Sc5C3N (space group P6_3mc) by DFT-HSE06 → computed band gap 0.6 eV
Sr2Al2O5 (space group C2/m) by HSE06+BSE → refractive index at 589 nm including excitonic effects 1.879
ZnTi2Mo (space group P4/mmm) by DFT-PBEsol → calculated density 6.994 g cm⁻³, mean NN distance 2.691 Å, cell length a 3.203 Å, cell length c 5.949 Å, average Zn-site bond length (14 nearest neighbors) 2.911 Å
AgCuInGaTe4 (space group I-4) by DFT-PBEsol → formation enthalpy -0.2 eV atom⁻¹
Cu2SiS2Se (space group Imm2) by PET-MAD-S 1.6 (machine-learned potential) → bulk elastic modulus 76 GPa
CoAg2Cu (space group P4/mmm) by HSE12s → D(E) averaged from about 0.2 eV below to about 0.2 eV above E_F 0.293 states/eV per atom, spin polarization around the Fermi energy -16.89 %, largest single-site spin moment (m_max) 2.665 μ_B
Al3Sb2As (space group Cm) by optPBE-vdW → computed band gap 0.6 eV
Be2SeS (space group Imma) by SCAN+rVV10 → electron effective mass m* 0.48 m₀